When CO(a) → C(a) + O(a) over the Al/Ru-terminated RuAl(110) facet is calculated with rev-vdW-DF2, the r(C···O) of the scissile bond in the transition structure is 1.71 Å, the imaginary frequency of the transition state (magnitude, rigid slab) is 486 cm-1, the net charge on the adsorbate at the saddle point (Bader partitioning) is -1.56 e and the zero-point vibrational energy correction to the forward reaction barrier is -0.08 eV.
We ran rev-vdW-DF2 on the band of the bend of OH bonded to two Al (mixed with the bend of OH bonded to two Al and Hf; the highest in wavenumber of 3 such; one mode per cell) at the reacting site before the step O-H* + (O)2HfCl2* → (O)3HfCl* + HCl (earlier: HfCl4 binds at O-H and loses Cl as HCl, then the grafted group loses Cl as HCl to another O-H) on (0001)-oriented α-Al2O3 with a hydroxylated surface (15.3 bridging OH sites/nm²) (1.4 nm² surface cell) (remark: such values missed their lab check in r2SCAN+rVV10) and found that its harmonic vibrational wavenumber ν̃ is 1033 cm-1.
When the point defect Pd_i in hafnon (HfSiO4) (each chemical potential set to the energy per atom of the pure element) is calculated with HSE06 (remark: a lower state may be missing; a hybrid suits this metal reservoir poorly; not checked against measurements), the formation energy (E_F = E_g/2) is 5.35 eV, the lowest-formation-energy charge state at midgap is 0.00 e, the formation energy E_f of the defect with charge +4 for a Fermi level at the top of the valence band is -2.03 eV, the formation energy E_f of the defect with charge +3 for a Fermi level at the top of the valence band is -1.61 eV, the formation energy E_f of the defect with charge +2 for a Fermi level at the top of the valence band is -0.48 eV and the formation energy E_f of the defect with charge +1 for a Fermi level at the top of the valence band is 1.80 eV.
When the etch step (*Si)2(*SiH)Si• + SF4(g) → (*Si)2(*SiH)SiF + SF3(g) (the dangling bond taking F from SF4) on H/Si(100)-(2×1) with H-Si-Si-H dimers (cell area 1.18 nm²) is calculated with HSE06-D3(BJ)//r2SCAN+rVV10 with a ωB97M-V cluster correction (remark: not checked against measurements; a structure isn't fully relaxed), the energy of the separated products relative to the separated reactants is -1.73 eV.
When the gas-phase ligand exchange WH2Cp2 + Al(N(CH3)2)3 → WH(N(CH3)2)Cp2 + AlH(N(CH3)2)2 is calculated with ωB97M-V//ωB97X-D3(BJ) (remark: not checked against measurements), the enthalpy of reaction at 298 K is 106.1 kJ mol⁻¹, the free enthalpy of reaction Δ_rG at 100 °C and 1 bar is 100.1 kJ mol⁻¹, the free enthalpy of reaction Δ_rG at 200 °C and 1 bar is 98.2 kJ mol⁻¹, the free enthalpy of reaction Δ_rG at 300 °C and 1 bar is 96.2 kJ mol⁻¹ and the free enthalpy of reaction Δ_rG at 400 °C and 1 bar is 94.1 kJ mol⁻¹.
When SiF4 on GaN(0001) where each top Ga atom carries either NH2 (three in four) or NH3 (one in four) (molecularly adsorbed at 0.95 per nm²) is calculated with RPBE-D3//r2SCAN+rVV10 (remark: not checked against measurements; the slab has an unscreened polarization field), the energy of adsorption, negative when adsorption is favorable is -0.25 eV.
When interstitial H in amorphous Sn-Zn oxide (Sn:Zn = 1:1) (155-atom sample no. 3, Fermi level at the conduction band minimum, against ½H2) is calculated with r²SCAN (remark: a learned potential made the glass; not checked against measurements), the E_form (q = +1, most stable site) is -1.25 eV and the formation energy E_f at the most favorable site for charge -1, with the -1 state restricted to the hydride is 1.11 eV.
When CH3O/Ru(10-15) precovered with dmpd at a density of 1.2 nm⁻² (1.69 nm² cell, dmpd: 2,4-dimethylpentadienyl) is calculated with RPBE//rev-vdW-DF2 (remark: the same calculation in rev-vdW-DF2 missed its lab check on clean surfaces), the formation energy E_f with respect to gaseous CH4, H2O and H2 is 0.84 eV.
When the reaction chd* → cyclo[CH2CHCHCHCHCH]* + H* on Mo(110) precovered with 1.1 PhMe per nm² (1.75 nm² cell, chd: 1,3-cyclohexadiene) is calculated with harmonic transition-state theory on RPBE//rev-vdW-DF2 (remark: may be too fast, as any rise to the separated fragments isn't counted), the log10 of the forward rate constant in s⁻¹ at 200 °C is 12.8, the log10 of the forward rate constant in s⁻¹ at 300 °C is 12.9 and the log10 of the forward rate constant in s⁻¹ at 400 °C is 13.0.
When a 5-atom Sb cluster on Ag(111) (lowest form found, unreacted with the surface) is calculated with PBEsol (remark: the same calculation in r2SCAN+rVV10 missed its lab check), the E_b = [n E_adatom/slab − E_cluster/slab − (n − 1) E_slab]/n is 0.44 eV, the ΔE for detaching one adatom to infinite separation on the surface is 0.39 eV, the binding energy per atom relative to free atoms (positive = bound) is 3.43 eV and the reaction energy for dissociation into adsorbed fragments of 3 and 2 atoms is 0.38 eV.
When aqueous [TiF3(OH)(H2O)2]⁻ (octahedral, doublet) is calculated with B3LYP-D4/C-PCM with no outer waters, the shortest Ti–F bond length is 1.906 Å, the longest bonded Ti–F distance is 1.953 Å, the Ti–OH bond length is 1.972 Å, the shortest Ti–O(water) distance is 2.298 Å and the longest Ti–OH2 bond length is 2.344 Å.
When the reaction O-WF5* + iPrOH → O-WF4(OiPr)* + HF (co-reactant's ligand exchange; following O-H* + WF6 → O-WF5* + HF; the grafted W is bonded to one O of the surface) on α-cristobalite SiO2(101) surface with 4.9 single silanol groups/nm² (cell area 1.63 nm²) is calculated with HSE06-D3(BJ)//r2SCAN+rVV10, the E_LUMO of the reacted slab vs. vacuum (any gas-phase product removed) is -3.98 eV.
We ran r²SCAN on an O atom (bonded to 3 Ga; 3.73 Å from the defect) at an O vacancy holding two H (charge +2; as one H on metal and a hydroxyl; the missing O was bonded to 3 Ga; nearest metals Ga at 1.6 Å, Ga at 2.6 Å, Ga at 3.0 Å, Ga at 3.3 Å and Ga at 3.3 Å) in amorphous Ga-Zn oxide (Ga:Zn = 5:1) (remark: not checked against measurements; a learned potential made the glass; without the cell's charged background, about 0.2 eV higher per unit of positive charge; with the core hole its sign may differ) and found that its ΔE_B(O 1s, initial state) with respect to the pristine-film O average is 0.05 eV and its initial-state ΔBE(O 1s) vs. the same atom without the defect is 0.30 eV.
We ran B2GP-PLYP-D3(BJ)//ωB97X-D3(BJ) on the gas-phase dissociation ZrH(iPr)3 → ZrH(iPr)2 + iPr (remark: not checked against measurements) and found that its dissociation energy at 0 K is 2.82 eV.
We ran r²SCAN on an In atom (with a share of the trapped electrons; neighbours O at 2.10, 2.12, 2.15 and 2.24 Å; nearest metal Ga at 2.62 Å; 5.06 Å from the defect) at interstitial H (charge -1; as a hydroxyl; nearest metals In at 2.5 Å, Ga at 2.6 Å, Ga at 2.6 Å, In at 3.0 Å and Ga at 3.2 Å) in amorphous In-Ga oxide (In:Ga = 1:5) (remark: such values missed their lab check, which had only other elements; a learned potential made the glass; metals trap two of the electrons, and in HSE06 such forms are almost never as stable as charge +1) and found that its ¹¹⁵In quadrupole coupling C_Q (eQV_zz/h) is -281 MHz and its asymmetry η_Q of the quadrupole coupling tensor is 0.84.
We ran DD-r2SCAN on the (Nb_Zr–Sc_Zr) defect complex in monoclinic ZrO2 (lowest-energy structure taken separately for each charge) (remark: the pair may not be bound; not checked against measurements) and found that its relaxation volume of the defect with charge -2, electron chemical potential at the VBM is 3.7 Å^3 and its Ω_rel for q = -2 with E_F at the conduction-band minimum is 3.1 Å^3.